DFT results

## α-Si<sub>3</sub>N<sub>4</sub> [No. 159], sheared by +4.5% between the [11-20] and [0001] axes
SevenNet-0 (machine-learned potential) results
E<sub>strain</sub>: 7.742 meV/atom
σ<sub>shear</sub>: 5.141 GPa

## rhombohedral Sc<sub>2</sub>SrSnO<sub>6</sub> [No. 146]
MACE-MPA-0 (machine-learned potential) results
K<sub>0</sub>: 133 GPa

## monoclinic HfSiN<sub>2</sub>O [No. 4]
DFT-r2SCAN results
remark: without LO-TO splitting
highest-frequency Γ mode without LO–TO splitting: 972 1/cm

## orthorhombic CoSO<sub>4</sub> [No. 63], ferromagnetic
r2SCAN+rVV10 results
net magnetization: 0.50 Bohr magnetons per atom

## tetragonal GaYN<sub>2</sub> [No. 115]
DFT-PBE results
single-crystal elastic constant C13: 106.7 GPa
single-crystal elastic constant C33: 160.6 GPa
single-crystal elastic constant C44: 32.41 GPa

## ScGe2SbSe5 [P3m1]
r2SCAN+rVV10 results
remark: doubtful
average electron effective mass: 0.29 m₀

## orthorhombic GeSi<sub>2</sub>C<sub>2</sub>Sn [No. 44]
DFT-PBEsol results
formation energy from the elements: 0.33 eV per atom

## triclinic TiSi<sub>2</sub>GeO<sub>8</sub> [No. 2], P = 4 GPa
DFT-r2SCAN results
largest Si–ligand distance in the first coordination shell: 1.832 Å
dilatation ΔV/V: -1.434 %